Computed values

Q: What does r2SCAN give for Sc<sub>2</sub>CS in P6<sub>3</sub>/mmc?
A: The interband onset is 0.76 eV, the sunlight absorbed by an opaque piece is 63 %, the daylight through a 10 nm film is 35 %, the width of hyperbolic range is 0.00 eV and the mean interband ε2 from 800 to 2500 nm is 3.8.

Task: estimate the r2SCAN result for HfTi<sub>6</sub>Sn in Amm2.
Answer: states at the Fermi level 0.75 per eV per atom